Calculated properties

Task: estimate the rev-vdW-DF2 result for interstitial oxygen just below the tungsten (100) surface (O in its lowest-energy position at 2.15–4.3 Å depth, 1.2 atoms nm⁻²).
Answer: frequency ν of the softest of the three localized O modes with the host held fixed 310 cm⁻¹, middle of three vibrational eigenfrequencies with only the O atom free to move 334 cm⁻¹ and vibrational wavenumber of O in the frozen host (highest of its three modes) 817 cm⁻¹

Q: What does rev-vdW-DF2 give for the transition state for diffusion of O into the stepped Rh(211) surface (5.6×10¹⁴ O atoms/cm² adlayer (4 per cell), weakest-bound atom, others on the surface, between most stable sites at ≤ 2.15 Å and 2.15–4.3 Å depth)?
A: The lower frequency of the two O modes orthogonal to the reaction coordinate in a rigid host is 470 cm⁻¹ and the frozen-host vibration frequency of the oxygen atom for the harder of its two modes transverse to the path is 672 cm⁻¹.